According to PBEsol on HSE06 geometries, Mg on Al's site next to interstitial Cu in alpha-Al2O3 (space group R-3c) (charge -1, spin 1/2, about C3 symmetry) (remark: this charge is never the stable one) has a total net spin on aluminum atoms of 0.30 electrons, a total net spin on copper atoms of 0.19 electrons, a total net spin on magnesium atoms of 0.00 electrons and a total net spin on oxygen atoms of 0.50 electrons. At the r2SCAN on HSE06 geometries level, the point defect Co_Al in AlN (net charge -2, spin quantum number 1, approx. C1 local symmetry) shows a total net spin on aluminum atoms of 0.00 electrons, a total net spin on cobalt atoms of 1.90 electrons and a total net spin on nitrogen atoms of 0.10 electrons.